When the third intermediate in the aqueous oxidation of the In-P bond of In(OH)2(H2O)-PH2 (a cluster model of InP) by H2O2 (1 further explicit water, etchant at 1 mol/L, multistep oxidation; at this point: with the bond whole and a new group other than water on the metal after the oxidant has split) is calculated with B3LYP-D4/C-PCM, the d(In–P) for the bond to the leaving group is 2.604 Å. We ran B3LYP-D4/C-PCM on the second reaction intermediate (IM2) in the aqueous-phase In–P scission of the InP model cluster In(OH)$_{2}$(H$_{2}$O)-PH$_{2}$ by HF (2 further explicit waters, etchant at 1 mol/L, a path on which the metal first binds the new group; at this point: with the bond whole and a new group other than water on the metal) and found that its d(In–P) for the bond to the leaving group is 2.788 Å, its In–F distance to the incoming group is 2.089 Å and its entering group–reaction centre–leaving group bond angle is 177 °.